First-principles data

## amorphous InGaZnO4 (a-InGaZnO4), O atom (bonded to 3 In at 2.07 to 2.17 Å), defect-free, melt-quenched sample 8
r²SCAN with semicore states results
remark: such values missed their lab check; a learned potential made the glass
C_Q(¹⁷O): 3.07 MHz